| Formula | Symmetry | Functional | Permittivity at 633 nm (ε1) | Permittivity at 633 nm (ε2) |
|---|---|---|---|---|
| AuNb2Ti | P4mm, No. 99 | DFT-r2SCAN | -4.7 | 24 |
| Sr4ZnTi3O12 | Im-3m | DFT-r2SCAN | 1.9 | 0.37 |
| LaPS | Pnma, No. 62 | DFT-r2SCAN | 10 | 4.8 |
| ScMg2Al | Pmmm | DFT-r2SCAN | -3.4 | 20 |
| Ni2GdB2C | I4/mmm, No. 139 | DFT-r2SCAN | 2.7 | 19 |
| Al5Mg5Sr2 | Pmmm, No. 47 | DFT-r2SCAN | -10 | 25 |
| YAlSi | P-6m2 | DFT-r2SCAN | 1.1 | 33 |
| Pd5HgAs | P4/mmm | DFT-r2SCAN | -5.2 | 23 |